Simulation summary

At the DFT-r2SCAN level, orthorhombic ScZr2Au3 in Cmmm shows an average Bader charge of Sc of 1.66 e, an average Bader charge of Zr of 1.55 e and an average Bader charge of Au of -1.59 e.
At the r²SCAN+U level, Sr4CrTa3O12 in Im-3m shows an unscreened Drude plasma energy of 2.70 eV, a lowest plasmon energy ħω_pl of 1.64 eV, a width of the transparent region above the plasmon frequency of 1.80 eV, a solar absorptance at zero transmittance of 70 %, a fraction of daylight transmitted by a 10-nm-thick film of 96 % and a mean imaginary dielectric constant ε₂ due to interband transitions at wavelengths of 800 to 2500 nm of 5.3.
At the DFT-r2SCAN level, Pd5Cu4Al in P4/mmm shows a mean imaginary dielectric constant ε₂ due to interband transitions at wavelengths of 800 to 2500 nm of 38.
According to r²SCAN+rVV10, monoclinic CsMnS2 in C2/c has a Cs 5p orbital occupancy per atom of 6.0, an occupied Cs 5p band centre relative to the VBM of -8.17 eV, a Mn 3d orbital occupancy per atom of 5.4, an occupied Mn 3d band centre relative to the VBM of -2.61 eV, a S 3p orbital occupancy per atom of 4.9 and an occupied S 3p band centre relative to the VBM of -2.53 eV.
At the r²SCAN+U level, monoclinic ZrV2O6 in Cm shows a hole effective mass along a direction 16° from [101] of 15 m0 and a hole eff. mass (b direction) of 18 m0.
According to DFT-r2SCAN, tetragonal ZrVAl in P4mm has a total magnetic moment per atom of 0.08 μ_B/atom.
At the r²SCAN+rVV10 level, monoclinic Ba6GeO2 in C2/m (remark: elastically unstable) shows a mass density of 4.52 g cm⁻³.
According to DFT-r2SCAN, orthorhombic ordered Ba0.5Ca0.5RhIn2 in Amm2 has an In 5p orbital occupancy per atom of 2.3 and a barycentre of the filled part of the In 5p band referenced to the Fermi energy of -2.57 eV.
At the DFT-r2SCAN level, orthorhombic ThRuH3 in Cmcm shows a reflectivity (450 nm) of 42 %, a reflectivity (550 nm) of 41 %, a reflectivity (633 nm) of 38 % and a reflectivity (650 nm) of 37 %.
According to DFT-HSE06, CdHfBr6 in P-31c has a calculated lowest direct bandgap of 4.02 eV, a calculated energy gap including spin-orbit interaction of 3.86 eV and a calculated lowest direct bandgap including spin-orbit interaction of 3.86 eV.
According to DFT-r2SCAN, tetragonal Ti3Mn2Cu in P4/mmm has an absorption cross section per unit volume of a small sphere in water from 400 to 700 nm of 15 μm²/μm³ and an absorption cross section per unit volume of a small sphere in water from 700 to 1350 nm of 6.8 μm²/μm³.
At the DFT-r2SCAN level, ZrPdZn2 in P21/m shows a maximum ρλ over the transport axes of 14.4 ×10⁻¹⁶ Ω m².
At the r²SCAN+rVV10 level, monoclinic ordered LaSb0.25As0.5P0.25 in P2/m shows a stiffness matrix element C46 of 18.3 GPa.
According to DFT-r2SCAN, Pd2Au3In3 in P-62m has a nearest-neighbour bond length d(Pd–In) of 2.75 Å and a distance between nearest gold atoms of 2.83 Å.
At the DFT-r2SCAN level, cubic Ba8In3 in Pm-3m shows a Fermi-level density of states of 0.62 per eV per atom.
At the r²SCAN+U+rVV10 level, orthorhombic TiIBr in Pmn21 shows a density of states effective mass of holes of 7.5 m0, a VB effective density of states at 300 K of 5.1e+20 cm^-3 and a valence-band separation Ev1 − Ev2 within the VBM spin channel of 0.01 eV.